Simulation summary

HfZrO4 (hafnium zirconium oxide) in Pc, complex of a substitutional Sr impurity at the Hf site and a substitutional Sc impurity at the Hf site, polar orthorhombic phase, Hf and Zr in alternate (001) planes, charge -1, atom: Sr with 8 O at 2.34 to 2.92 Å, part of the defect; HSE06 ΔSCF on r²SCAN geometries (remark: such values missed their lab check, which had only other elements); Sr 3d core-level binding energy shift relative to substitutional Sr on the Hf site in charge state -2: 1.19 eV